Calculated properties

r²SCAN gives half-Heusler MgPtSb in F-43m (+1% biaxial strain in the (110) plane) (remark: without LO-TO splitting) a highest Γ-point phonon frequency of 238 cm^-1.
SevenNet-0 (machine-learned potential) predicts that Mg2BeBN3 in P6_3/mmc has a formation enthalpy of -0.89 eV per atom.
PBEsol gives MgTa2O6 (magnesium tantalate) in C2/m a ρ of 7.214 g/cm^3, a ⟨d_NN⟩ of 1.884 angstrom, a cell parameter a of 9.832 angstrom, a cell length b of 3.753 angstrom, a c-axis lattice parameter of 6.675 angstrom and a conventional unit cell angle β of 115.7 °.
LDA predicts that ScHfRuPt in F-43m (lattice fixed to that of ScHfRuCo) has a DOS within ~0.2 eV of E_F of 0.670 states/eV per atom and a mean carrier speed at the Fermi energy of 4.742 10⁵ m/s.
HSE06 predicts that ordered Ba0.8Sr0.2Te in R-3m (+3.6% strain applied along the [0001] axis) has an average lateral strain of -1.102 %.
PBEsol predicts that CdPb5Se6 in C2/m has a formation enthalpy of -0.52 eV per atom.
HSE06 predicts that Ga4AlBN6 in R3 (at 6 GPa) (remark: without LO-TO splitting) has a highest Γ-point phonon frequency of 833 cm^-1.
PBEsol+SOC predicts that FrFeF6 in R-3m has a magnetic moment per atom of 0.37 μB/atom.